crystal  space group  functional  result
Sc₄AsP₂Se  #10  r2SCAN  phosphorus 3p occupation number per atom 4.1; centroid of the occupied P 3p PDOS (E_F = 0) -3.34 eV; selenium 4p occupation number per atom 4.8; centroid of the occupied Se 4p PDOS (E_F = 0) -4.64 eV
Y₂MgAu₃Ga₄  #115  r2SCAN  yttrium 4d occupation number per atom 2.0; centroid of the occupied Y 4d PDOS (E_F = 0) -2.32 eV; gold 5d occupation number per atom 9.5; centroid of the occupied Au 5d PDOS (E_F = 0) -5.37 eV; gallium 4s occupation number per atom 1.3; centroid of the occupied Ga 4s PDOS (E_F = 0) -6.73 eV